First-principles data

Task: estimate the RPBE//rev-vdW-DF2 result for the reaction TiCp(NH)Cl* → TiCp(NH)* + Cl* on N/Ti-terminated TiN(100) (remark: this method puts whole depositions too far uphill).
Answer: surface reaction energy ΔE, each adsorbate in its own cell 0.57 eV